Calculated properties

According to derived from diffusion Monte Carlo on cohesion (with LDA's fixed nodes) and from the RPA on formation and cohesion (on r²SCAN's orbitals), magnesite (magnesium carbonate) has a RPA underbinding in the cohesive energy of 0.32 eV atom⁻¹.
At the derived from diffusion Monte Carlo on cohesion (with LDA's fixed nodes) and from the RPA on formation and cohesion (on r²SCAN's orbitals) level, Al5P3Se3 in Pmm2 shows a RPA underbinding in the cohesive energy of 0.15 eV atom⁻¹.
At the derived from diffusion Monte Carlo on cohesion (with LDA's fixed nodes) and from the RPA on formation and cohesion (on r²SCAN's orbitals) level, beta-magnesium sulfate shows a RPA underbinding in the cohesive energy of 0.27 eV atom⁻¹.
According to derived from diffusion Monte Carlo on cohesion (with LDA's fixed nodes) and from the RPA on formation and cohesion (on r²SCAN's orbitals), ordered Ba0.2Sr0.8O in #12 has a RPA underbinding in the cohesive energy of 0.14 eV atom⁻¹.